First-principles data

bond-switch-generated a-SiO2 of normal density, one Ne atom, at one supercell's bottleneck, ringed by 8 Si and 8 O atoms and centred 2.15 Å from the nearest atom of the empty host, with a closest Ne–O contact of 2.43 Å | rev-vdW-DF2 on r2SCAN+rVV10 geometries (remark: the same calculation in r2SCAN+rVV10 missed its lab check on average over such films; the glass is a bond-switching model) | permeation activation energy EP (maximum along the most favorable pathway through the glass, measured from the free gas): 0.52 eV | ETS − E_min for diffusion (TS: highest point of the easiest path through the glass, min: lowest-energy site): 0.63 eV
organosilicate glass (SiCOH) with CH3/Si = 2/3 (Si27C18O45H54 model), one CO molecule, diffusion bottleneck in a single cell, its center 2.22 Å from the closest atom of the guest-free glass, closest contact d(C–H) = 2.38 Å | r2SCAN on r2SCAN+rVV10 geometries (remark: not checked against measurements; the glass is a bond-switching model; a lower path may be missing; the top is approximate, as no saddle converged) | permeation activation energy EP (maximum along the most favorable pathway through the glass, measured from the free gas): 0.20 eV | ETS − E_min for diffusion (TS: highest point of the easiest path through the glass, min: lowest-energy site): 0.30 eV
amorphous SiOCN with 11 at.% H (Si40O40N18C10H14 model), one Ne atom | r2SCAN+rVV10 (remark: not checked against measurements; the glass is a bond-switching model; in some cells the top is approximate, as no saddle converged) | median permeation activation energy EP (5 cells, maximum along the most favorable pathway through the glass, measured from the free gas): 0.28 eV | permeation activation energy EP including zero-point energy (highest point of the easiest path across the glass, gas-phase reference, 5-cell median): 0.31 eV | energy barrier for diffusion along the easiest path through the glass (highest point minus lowest-energy site, median of 5 supercells): 0.43 eV | activation energy for diffusion with ZPE correction (peak of the most favourable route through the glass, measured from the lowest-energy site, median across 5 cells): 0.44 eV
organosilica glass (SiCOH) with equimolar CH3 and Si (model composition Si22C22O33H66), one HCl molecule, diffusion bottleneck in a single cell, its center 1.44 Å from the closest atom of the guest-free glass, closest contact d(H–O) = 1.96 Å | PBE0-D3(BJ) on r2SCAN+rVV10 geometries (remark: not checked against measurements; the glass is a bond-switching model; a lower path may be missing; the top is approximate, as no saddle converged) | permeation activation energy EP (maximum along the most favorable pathway through the glass, measured from the free gas): 0.02 eV | ETS − E_min for diffusion (TS: highest point of the easiest path through the glass, min: lowest-energy site): 0.51 eV
amorphous Si4O5N2 network, one H2 molecule, at one supercell's bottleneck, ringed by 6 Si, 1 N and 5 O atoms and centred 2.11 Å from the nearest atom of the empty host, with a closest H–O contact of 2.17 Å | r2SCAN on r2SCAN+rVV10 geometries (remark: not checked against measurements; a learned potential made the glass) | permeation activation energy EP (maximum along the most favorable pathway through the glass, measured from the free gas): 0.68 eV | ETS − E_min for diffusion (TS: highest point of the easiest path through the glass, min: lowest-energy site): 0.73 eV
P-doped amorphous SiO2 (PSG) with eight Si atoms for every P atom (simulation cell Si32P4O74), one He atom | r2SCAN+rVV10 (remark: not checked against measurements; the glass is a bond-switching model) | median permeation activation energy EP (5 cells, maximum along the most favorable pathway through the glass, measured from the free gas): 0.20 eV | permeation activation energy EP including zero-point energy (highest point of the easiest path across the glass, gas-phase reference, 5-cell median): 0.24 eV | energy barrier for diffusion along the easiest path through the glass (highest point minus lowest-energy site, median of 5 supercells): 0.24 eV | activation energy for diffusion with ZPE correction (peak of the most favourable route through the glass, measured from the lowest-energy site, median across 5 cells): 0.27 eV
hydrogenated amorphous silicon carbonitride (SiCN:H) with 21% H (modelled as Si46N32C26H28), one HF molecule, at one cell's bottleneck, in a ring of 9 Si, 4 C and 5 N atoms, centred 1.35 Å from the nearest atom of the undisturbed glass, closest contact H to H 1.80 Å | rev-vdW-DF2 on r2SCAN+rVV10 geometries (remark: not checked against measurements; the glass is a bond-switching model; for the intact gas, which may also react with the glass) | permeation activation energy EP (maximum along the most favorable pathway through the glass, measured from the free gas): 1.02 eV | ETS − E_min for diffusion (TS: highest point of the easiest path through the glass, min: lowest-energy site): 1.74 eV